| formula | space group | method | remark | result |
|---|---|---|---|---|
| YO2 | C2/m | PBEsol | - | average high-frequency dielectric constant 4.238; static refractive index n(0) averaged over directions 2.059 |
| stannite-type CuInS4Zn2 | - | PBEsol | doubtful | average high-frequency dielectric constant 7.757; static refractive index n(0) averaged over directions 2.785 |
| Ga4Se7Sr | C2/c | r2SCAN+D4 | - | average high-frequency dielectric constant 5.933; static refractive index n(0) averaged over directions 2.436 |
| AsMgO3 | R-3 | LDA | - | average high-frequency dielectric constant 5.280; static refractive index n(0) averaged over directions 2.298; extraordinary minus ordinary refractive index -0.069 |